Computed values

formula, system, method, remark, result
dimer-reconstructed Si(100)-(2×1) surface with each dimer atom capped by one Cl, "etch step (*Si)GeCl3 + HCl(g) → *SiH + GeCl4(g) (HCl breaking the last Ge-Si back bond; once the site has reacted with 2 Cl2; Ge in place of the reacting Si atom), cell area 1.18 nm²", rev-vdW-DF2//r2SCAN+rVV10, not checked against measurements; includes the strain of a crowded layer, "ΔE_ads before reaction (negative if bound) -0.22 eV; overall reaction energy, separated reactants to separated products -2.02 eV; energy change from the separated reactants to the products as adsorbed, desorption not included -2.29 eV; ΔE_des of the gaseous product 0.27 eV"
amorphous SiO2 with an OH coverage of 4.1 nm⁻², "etch step (*O)3Si(OH) + HF(g) → (*O)3SiF + H2O(g) (HF replacing OH, with a neighbouring group of the surface as the proton's relay), Si site with initial Si–O bond lengths of 1.60, 1.63, 1.64 and 1.64 Å, cell area 1.45 nm²", HSE06-D3(BJ)//r2SCAN+rVV10, "not checked against measurements; one patch of a glass that a learned potential made; one site of one small amorphous model; the surface is metastable, as it has a lower form", "ΔE_ads before reaction (negative if bound) -0.53 eV; overall reaction energy, separated reactants to separated products -0.31 eV; energy change from the separated reactants to the products as adsorbed, desorption not included -0.43 eV; ΔE_des of the gaseous product 0.12 eV"
adsorbate-free Si0.5Ge0.5(001)-(2×1), "reaction SiH2Cl2(g) → SiHCl2* + H* (dissociative adsorption) at the two atoms of one dimer (bare Si and bare Si), surface supercell of 2.46 nm²", HSE06-D3(BJ)//r2SCAN+rVV10, not checked against measurements; one random arrangement of the alloy, adsorption energy of the reactant before it reacts (negative values mean binding) -0.53 eV; reaction energy from separated reactants to product -2.45 eV